First-principles data

According to r2SCAN+rVV10, ZnEt2 on the adsorbate-free Re(0001) surface (coverage 0.95 per nm², reacted: split into ZnC2H5 (on Re) and C2H5 (on Re), 1 Zn-C bond opened) has a shortest interfacial Zn-Re bond, adsorbate Zn to substrate Re of 2.68 Å, a shortest interfacial C-Re bond, adsorbate C to substrate Re of 2.30 Å and a shortest interfacial H-Re bond, adsorbate H to substrate Re of 2.01 Å.